DFT results

amorphous HfO$_2$ with 6.7 OH per 100 Å² of surface, (cyclopentadienyl)tris(dimethylamido)hafnium adsorbed on a full inhibitor layer of benzenethiol (bound by PhSH + OH* → C6H5S* + H2O; 4.2 per nm²), less one molecule per cell,, A = 1.19 nm², P = 10 Pa by transition-state theory on rev-vdW-DF2//r²SCAN+rVV10 (remark: not checked against measurements; one patch of a glass that a learned potential made; with estimated vibrations) -> common logarithm of the fraction of sites occupied by the intact molecule at equilibrium at 250 °C, disregarding reactions -8.8
bare TiN(100) surface, tricarbonyl(trimethylenemethane)ruthenium adsorbed on a full inhibitor layer of benzotriazole (bound by benzotriazole → C6H4N3* + ½ H2; 5.0 per nm²), less one molecule per cell,, A = 1.78 nm², P = 10 Pa by transition-state theory on rev-vdW-DF2//r²SCAN+rVV10 (remark: not checked against measurements; with estimated vibrations) -> common logarithm of the fraction of sites occupied by the intact molecule at equilibrium at 250 °C, disregarding reactions -10.9
amorphous Al$_2$O$_3$ with 7.2 OH per 100 Å² of surface, MoO2Cl2 adsorbed on a full inhibitor layer of iodoethane (bound by EtI + H* → C2H5* + HI; 4.5 per nm²), less one molecule per cell,, A = 1.11 nm², P = 10 Pa by transition-state theory on optB88-vdW//r²SCAN+rVV10 (remark: not checked against measurements; one patch of a glass that a learned potential made; the slab has a lower form; with estimated vibrations) -> common logarithm of the fraction of sites occupied by the intact molecule at equilibrium at 400 °C, disregarding reactions -5.8
amorphous SiO2 with 4.1 OH per nm², pentakis(dimethylamido)tantalum adsorbed on a full inhibitor layer of (dimethylamino)trimethylsilane (bound by SiMe3(NMe2) + H* → SiC3H9* + C2H7N; 2.8 per nm²), 1.45 nm² cell, gas at 10 Pa by transition-state theory on HSE06-D3(BJ)//r²SCAN+rVV10 (remark: not checked against measurements; one patch of a glass that a learned potential made; the slab has a lower form; with estimated vibrations) -> common logarithm of the fraction of sites occupied by the intact molecule at equilibrium at 250 °C, disregarding reactions -9.8
Ru(0001), with a quarter layer of O in hcp hollows (2×2), HfCl4 adsorbed, 1.01 nm² cell, gas at 10 Pa by transition-state theory on r²SCAN+rVV10 (remark: not checked against measurements) -> common logarithm of the fraction of sites occupied by the intact molecule at equilibrium at 250 °C, disregarding reactions 0.0
a-Si$_3$N$_4$ with 4.3 NH$_2$/nm² and 4.3 NH/nm², MoO2Cl2 adsorbed on a full inhibitor layer of HCOOH (bound by HCOOH + NH2* → CHO2* + NH3; 4.3 per nm²), less one molecule per cell,, A = 1.16 nm², P = 10 Pa by transition-state theory on HSE06-D3(BJ)//r²SCAN+rVV10 (remark: not checked against measurements; one patch of a glass that a learned potential made; the slab has a lower form; with estimated vibrations) -> common logarithm of the fraction of sites occupied by the intact molecule at equilibrium at 400 °C, disregarding reactions -3.4
bare Mo(110), MoCl5 adsorbed on a full inhibitor layer of 1-hexyne (bound by BuCCH → C6H9* + ½ H2; 5.9 per nm²), less one molecule per cell,, 1.54 nm² cell, gas at 10 Pa by transition-state theory on optB88-vdW//r²SCAN+rVV10 (remark: not checked against measurements; it binds more strongly between the inhibitors; the adsorbed precursor is ionized, so this holds only at about one per cell; with estimated vibrations) -> common logarithm of the fraction of sites occupied by the intact molecule at equilibrium at 400 °C, disregarding reactions -3.7
AlN(0001) with every outermost Al atom capped, 75% by NH$_2$ and 25% by NH$_3$, acetic acid adsorbed, A = 1.00 nm², P = 10 Pa by transition-state theory on HSE06-D3(BJ)//r²SCAN+rVV10 (remark: not checked against measurements; the polar slab has an unscreened field) -> common logarithm of the fraction of sites occupied by the intact molecule at equilibrium at 250 °C, disregarding reactions -7.2